First-principles data

Compound; Functional; Remark; Reaction energy (each species adsorbed separately) [eV]
CH3C(CH)CH* dissociation into CH3CCH* and CH* on Mo(110); r2SCAN+rVV10//rev-vdW-DF2; not checked against measurements; -1.28